| Compound | System | Method | Remark | Energy with respect to the bulk monoclinic (P21/c) phase and isolated H2O at 0 K [meV per cation] | Parent-crystal ΔE vs. bulk monoclinic (P21/c) [meV per cation] |
|---|---|---|---|---|---|
| T-phase (P42/nmc) ZrO2 (100) film with 8 layers of metal ions and vacuum on both sides | indexed on a 3.6 × 3.6 × 5.2 Å cell, with 5 H2O taken up on each face per 37 Å² cell | r2SCAN+rVV10 | not checked against measurements | -169.5 | 60.9 |
| vacuum-separated Hf0.5Zr0.5O2 (001) slab containing 6 cation layers and constructed from the monoclinic structure (space group P21/c) | Hf and Zr in alternate planes, with 4 H2O taken up on each face per 27 Å² cell | HSE06 on r2SCAN+rVV10 geometries | not checked against measurements | -163.3 | 0.1 |